Calculated properties

Compound	Symmetry	Case	Method	Volume [Å³/atom]
VCuCl2F	C2/m	at 1.5 GPa	PET-OMat-S (machine-learned potential)	18.3
Al2 In1 N4 Sc1	P2/m	-	MACE-MPA-0 (machine-learned potential)	10.4
Mg2CdZnO4	P3m1	+2.4% biaxial strain in the (11-20) plane	DFT-PBE	13.7
As1 Cd2 Li2 N1	R3m	-	DFT-PBEsol	16.3
Au1 Bi2 Ni1 Sn6	P2	-	DFT (LDA)	24.2
Li1 Mg1 Sn1	F$\bar{4}$3m	ε_[111] = +1%, uniaxial	PET-OMAD-S (machine-learned potential)	21.5
Cd3 Ni1	Pm$\bar{3}$m	-	DFT-PBEsol	17.1
ordered Sb$_2$Se$_{1.5}$Te$_{1.5}$	C2/m	-	PBE+D3(BJ)	29.3
ordered Ge$_{0.25}$Si$_{0.75}$O$_2$	P321	12% unlike-species pairs, P321 ordering	rigid-ion Morse (force field)	17.5
Mg7 Se1 Te6	R$\bar{3}$m	(0001) biaxial strain, ε = +1.2%	PET-OMat-S+D3(BJ) (machine-learned potential)	25.0
ordered Cd$_{0.75}$Hg$_{0.25}$Te	P$\bar{4}$3m	-	DFT-PBEsol	34.4
Mn1 S2 Zn1	Cm	(010) biaxial strain, ε = +1%	DFT-PBEsol	19.7
Zn2TeSe	P3m1	-	MACE-MPA-0 (machine-learned potential)	26.8
RuCo3Si4	R3	+1.5% biaxial strain in the (0001) plane	CHGNet 0.3.0 (machine-learned potential)	11.6
Ge4 Sc1 Ta1	F222	ε_[100] = -0.8%, uniaxial	DFT-PBE	17.1
SnCSi	P3m1	-	DFT-PBEsol	17.2